According to PBEsol, monoclinic BeZnSiGeAs4 [C2, #5] (I-4 ordering) has a mean atomic volume of 20.5 Å³ per atom.
At the GW (G₀W₀@HSE06) level, rhombohedral Sr2BiI [R-3m, #166] shows a calculated direct gap Eg,dir of 2.004 eV.
According to SevenNet-0 (machine-learned potential), hexagonal ZnMoN2 [P6_3/mmc, #194] has a mean atomic volume of 9.7 Å³ per atom.
According to r2SCAN, rhombohedral MgHg3S4 [R3m, #160] has an a of 4.153 Å, a c-axis lattice parameter of 40.53 Å, a mass per unit volume of 6.206 g/cm^3, a ⟨dNN⟩ of 2.524 Å, a smallest first-neighbour distance of sulfur of 2.447 Å and a distance from S to its farthest first-shell neighbor of 2.574 Å.